Computed values

| Crystal | Space group | Case | Theory | Remark | E_surf [J m-2] | measured |
|---|---|---|---|---|---|---|
| beta-Ge3N4 | P63/m | (0001) surface, 7.8 Å film | PBE | - | 1.94 | - |
| clinopyroxene MgGeO3 (001) | C2/c, #15 | 5.1 Å thick film | vdW-DF2 | doubtful: it includes the strain energy of another functional's geometry | 1.41 | - |
| S (001) | Cmmm, #65 | 7.7 Å thick film | PBE | - | 0.03 | - |
| tetrataenite (NiFe) | - | (101) facet, 4.1 Å thick film | PBE | - | 2.11 | - |
| TiSiO4 (100) | Cmmm, #65 | 9.4 Å thick film | SevenNet-0+D3(BJ) (machine-learned potential) | - | 1.17 | - |
| L10 NiPt (110) | - | 13.3 Å thick film | PBEsol | - | 2.47 | - |
| BeZn2SSe2 (11-20) | P3m1, #156 | 5.7 Å thick film | r2SCAN+D4 | doubtful: it includes the strain energy of another functional's geometry | 0.49 | - |
| hcp Ag | P63/mmc | (11-20) surface, 7.3 Å film | PBE | - | 0.84 | Ag (Fm-3m): mean surface energy = 1.1 J/m² |
| In3Ga2P3As2 (100) | Imm2, #44 | 8.3 Å thick film | PBE | - | 0.52 | - |
| Hf2Zr2C3N (11-20) | R-3m, #166 | 6.5 Å thick film | PET-OMat-S (machine-learned potential) | - | 2.91 | - |
| Cd | I4/mmm | (001) surface, 13.1 Å film | r2SCAN | - | 0.91 | Cd (phase not stated): mean surface energy = 0.67 J/m² (573 K) |
| β-brass (CuZn) | - | (110) facet, 10.3 Å thick film | MACE-MPA-0 (machine-learned potential) | - | 1.04 | - |
| Ta2AsP (010) | Imm2, #44 | 3.4 Å thick film | PBE | - | 1.74 | - |
| beta-Sn3N4 (10-10) | - | 7.6 Å thick film | LDA | doubtful: it includes the strain energy of another functional's geometry | 1.45 | - |
| HfWO4 (010) | Pmmm, #47 | 10.3 Å thick film | PBEsol | - | 1.22 | - |
| VW2CN2 (010) | Amm2, #38 | 4.3 Å thick film | r2SCAN+rVV10 | doubtful: it includes the strain energy of another functional's geometry | 3.44 | - |
| ZnSn2O5 (001) | Cmcm, #63 | 5.2 Å thick film | PBEsol+U | doubtful: it includes the strain energy of another functional's geometry | 1.92 | - |
| Cu2TlTe2 (100) | I4/mmm, #139 | 3.9 Å thick film | PBEsol | - | 0.32 | - |
| ZnO (11-20) | - | 8.2 Å thick film | PBE | - | 0.89 | - |
| bcc Fe (001) | Im-3m, #229 | 9.8 Å thick film | AM05 | doubtful: it includes the strain energy of another functional's geometry | 3.20 | Fe (Im-3m): mean surface energy = 2.17 J/m² |
| Si2N2O (110) | Cmc2_1, #36 | 4.7 Å thick film | PBE | doubtful: it includes the strain energy of another functional's geometry | 1.76 | - |
| WNi (110) | P4/mmm, #123 | 5.6 Å thick film | PBEsol | - | 3.24 | - |
| Cu2O | Pn-3m | (111) surface, 9.9 Å film | LDA+U | doubtful: it includes the strain energy of another functional's geometry | 1.07 | - |
| Cu2InAl3 (110) | Fmm2, #42 | 6.5 Å thick film | WC | doubtful: it includes the strain energy of another functional's geometry | 1.17 | - |